DFT results

Compound  Space group  Case  Theory  Nearest-neighbour In–N distance, charge state -1 [Å]  In displacement from the ideal lattice site, charge state -1 [Å]  Nearest-neighbour In–N distance, charge state -2 [Å]  In displacement from the ideal lattice site, charge state -2 [Å]
Al7BN8  Cm  Al-site In, ordered alloy, Wyckoff position 4b, coordinated by 4 N at an average distance of 1.90 Å  HSE06  2.09  0.14  2.13  0.23